{"compound": "initially bare rutile SnO2(110) surface at HBr coverage of 2.3 nm⁻²", "system": "1.29 nm² cell", "method": "r2SCAN+rVV10", "remark": "from a provisional projection; sensitive to the slab's thickness", "back-bond strength as mean ICOHP before modification, O–Sn bonds that stay intact at surface O bonding to 1 added H [eV]": -6.07, "mean ICOHP per intact O–Sn back bond in the modified surface, surface O carrying 1 added H [eV]": -4.21}